Calculated properties

Formula	Space group	System	Functional	Remark	Result
fergusonite TaYO4	C2/c	uniaxial strain ε = +3% along [100]	DFT-HSE06	-	lowest Γ-point phonon frequency excluding acoustic modes (imaginary reported as negative) 99.38 cm-1
ZnCuAgSiSe4	I-4	biaxial ε_∥ = +1%, (100) plane	DFT-PBEsol	-	theoretical smallest valence-to-conduction band gap at the same k-point 0.223 eV
Mn2Mg2SeTe3	P-4m2	-	DFT-r2SCAN	not the ground state	theoretical band-gap energy 1.16 eV
In2YLa5N2	I4/mmm	-	DFT-r2SCAN	-	E_f -1.06 eV per atom
MgAg2GeS2Se2	Fmm2	-	DFT-r2SCAN	doubtful	hole eff. mass (directional harmonic avg.) 0.395 mₑ
TaP	I41md	-	DFT-PBEsol	-	lowest Γ-point phonon frequency excluding acoustic modes (imaginary reported as negative) 144.2 cm-1
RuGe2	I4/mcm	-	DFT-PBEsol	-	volume 15.3 A^3/atom
RbHS	P21/m	-	DFT-PBEsol	doubtful: two programs disagree under PBEsol	lowest Γ-point phonon frequency excluding acoustic modes (imaginary reported as negative) 29.87 cm-1